Calculated properties

tantalum sulfide (TaS2), sheet
functional: r2SCAN meta-GGA
remark: doubtful
density of electronic states g(E) within roughly 0.4 eV on either side of the Fermi level: 0.600 states/eV per atom

orthorhombic GeHf2Si (space group Pmmm)
functional: DFT (PBE)
density of electronic states g(E) within roughly 0.4 eV on either side of the Fermi level: 0.469 states/eV per atom

monoclinic hafnium molybdenum tungsten oxide (Hf2MoWO10) (space group Cm)
functional: PW91
remark: doubtful: the average over energy may be far from the value at the Fermi level itself, and can even change the other way
density of electronic states g(E) within roughly 0.4 eV on either side of the Fermi level: 0.030 states/eV per atom

trigonal Pd-Ni compound PdNi2 (space group P-3m1)
functional: DFT (PBE)
density of electronic states g(E) within roughly 0.4 eV on either side of the Fermi level: 1.488 states/eV per atom
DOS spin polarization near E_F: -66.67 %
maximum spin magnetic moment on a single atom: 0.770 μ_B

rhombohedral magnesium tin arsenide (MgSnAs2) (space group R3m)
functional: PW91
remark: doubtful
density of electronic states g(E) within roughly 0.4 eV on either side of the Fermi level: 0.112 states/eV per atom

hexagonal Pt-Au-Mg compound PtAuMg6 (space group P-6m2)
functional: WC
density of electronic states g(E) within roughly 0.4 eV on either side of the Fermi level: 0.361 states/eV per atom

trigonal zirconium titanium nitride (ZrTi2N3) (space group P-3m1), neutral zirconium vacancy (V_Zr), supercell size: 24 atoms
functional: LAK
density of electronic states g(E) within roughly 0.4 eV on either side of the Fermi level: 0.342 states/eV per atom

hexagonal C2MoSi (space group P6_3mc), tantalum dopant on a molybdenum site (Ta_Mo), dopant: Ta, 25%
functional: DFT (PBE)
remark: doubtful: the average over energy may be far from the value at the Fermi level itself, and can even change the other way
density of electronic states g(E) within roughly 0.4 eV on either side of the Fermi level: 0.455 states/eV per atom

hexagonal titanium niobium indium carbide (TiNbInC) (space group P-6m2), boron dopant on a carbon site (B_C), 1 out of 8
functional: DFT (PBE)
density of electronic states g(E) within roughly 0.4 eV on either side of the Fermi level: 0.404 states/eV per atom

Cu, manganese at a substitutional site (Mn_Cu), 1 out of 27
functional: DFT (PBEsol)
density of electronic states g(E) within roughly 0.4 eV on either side of the Fermi level: 0.334 states/eV per atom
DOS spin polarization near E_F: -16.58 %
net spin magnetisation per cell: 3.604 μ_B
maximum spin magnetic moment on a single atom: 3.453 μ_B

siderite (CFeO3) (space group R-3c)
functional: DFT (PBE)
remark: doubtful
density of electronic states g(E) within roughly 0.4 eV on either side of the Fermi level: 0.589 states/eV per atom
DOS spin polarization near E_F: -99.96 %

Ta2NbN3 (space group P-62c), Hf substituting for Ta (6-fold site), 1 in 12
functional: DFT (PBEsol)
density of electronic states g(E) within roughly 0.4 eV on either side of the Fermi level: 0.098 states/eV per atom

monoclinic PbSiSn2 (space group Cm)
functional: vdW-DF-C09
density of electronic states g(E) within roughly 0.4 eV on either side of the Fermi level: 0.137 states/eV per atom
alloy formation enthalpy from the Cm parent compounds SiSn and PbSn: 54.62 meV/atom

tetragonal AsIn2N (space group P-4m2), neutral interstitial arsenic (As_i), supercell size: 32 atoms
functional: RPBE
density of electronic states g(E) within roughly 0.4 eV on either side of the Fermi level: 0.099 states/eV per atom

L12 Pt3Fe (space group Pm-3m)
functional: BLYP
remark: doubtful
density of electronic states g(E) within roughly 0.4 eV on either side of the Fermi level: 1.076 states/eV per atom
DOS spin polarization near E_F: -36.21 %

HfZrSi2 (space group Pmc21), W substituting for Hf, 12.5% W
functional: DFT (PBEsol)
density of electronic states g(E) within roughly 0.4 eV on either side of the Fermi level: 0.328 states/eV per atom

orthorhombic BiP4SbSn2Sr4 (space group Fmm2)
functional: r2SCAN meta-GGA
density of electronic states g(E) within roughly 0.4 eV on either side of the Fermi level: 0.265 states/eV per atom

CdCu3O4 (space group P3m1)
functional: PBE+D3(BJ)
density of electronic states g(E) within roughly 0.4 eV on either side of the Fermi level: 0.909 states/eV per atom
DOS spin polarization near E_F: -17.81 %
maximum spin magnetic moment on a single atom: 0.362 μ_B

tetragonal hafnium tantalum carbide (Hf4TaC5) (space group I4/m)
functional: DFT (PBE)
density of electronic states g(E) within roughly 0.4 eV on either side of the Fermi level: 0.185 states/eV per atom

monoclinic C4Ge3Si5 (space group Pm)
functional: r2SCAN meta-GGA
density of electronic states g(E) within roughly 0.4 eV on either side of the Fermi level: 0.159 states/eV per atom

Si2CGe (space group P3m1)
functional: GFN1-xTB (tight binding)
density of electronic states g(E) within roughly 0.4 eV on either side of the Fermi level: 0.074 states/eV per atom

orthorhombic GeNi, aluminum dopant on a germanium site (Al_Ge), 1 out of 16
functional: r2SCAN meta-GGA
density of electronic states g(E) within roughly 0.4 eV on either side of the Fermi level: 0.298 states/eV per atom

hexagonal Se2Te2VW (space group P-6m2), antimony dopant on a tellurium site (Sb_Te), 1 out of 8
functional: rVV10
density of electronic states g(E) within roughly 0.4 eV on either side of the Fermi level: 0.424 states/eV per atom
DOS spin polarization near E_F: -12.83 %
net spin magnetisation per cell: 3.197 μ_B
maximum spin magnetic moment on a single atom: 0.816 μ_B

rhombohedral aluminum hafnium carbide (Al4Hf2C5) (space group R-3m), nitrogen dopant on a carbon site (N_C) (next to 6 Hf), dopant: N, 20%
functional: AM05
density of electronic states g(E) within roughly 0.4 eV on either side of the Fermi level: 0.131 states/eV per atom

Cd6SnSb (space group P4/mmm)
functional: DFT (PBEsol)
density of electronic states g(E) within roughly 0.4 eV on either side of the Fermi level: 0.398 states/eV per atom

β-Sn (space group I41/amd)
functional: r²SCAN+rVV10
density of electronic states g(E) within roughly 0.4 eV on either side of the Fermi level: 0.462 states/eV per atom

cubic PdSeTe (space group P2_13)
functional: DFT (PBE)
density of electronic states g(E) within roughly 0.4 eV on either side of the Fermi level: 0.556 states/eV per atom

orthorhombic CN3Zr4 (space group Pmmm)
functional: DFT (PBE)
density of electronic states g(E) within roughly 0.4 eV on either side of the Fermi level: 0.318 states/eV per atom

Heusler AlNbRu2
functional: DFT-LDA
density of electronic states g(E) within roughly 0.4 eV on either side of the Fermi level: 0.124 states/eV per atom

orthorhombic platinum nickel silicide (Pt4Ni2Si3) (space group Amm2)
functional: DFT (PBE)
density of electronic states g(E) within roughly 0.4 eV on either side of the Fermi level: 0.240 states/eV per atom

Mo3ReS8 (space group Pmm2), Se substituting for S (site 4 of 4), 1 in 16
functional: GFN1-xTB (tight binding)
remark: doubtful: it relaxed to a cell whose proportions differ from the given one's by over 8%
density of electronic states g(E) within roughly 0.4 eV on either side of the Fermi level: 0.222 states/eV per atom

titanium nitride (TiN), tin dopant on a titanium site (Sn_Ti), 1 out of 16
functional: DFT (PBE)
density of electronic states g(E) within roughly 0.4 eV on either side of the Fermi level: 0.390 states/eV per atom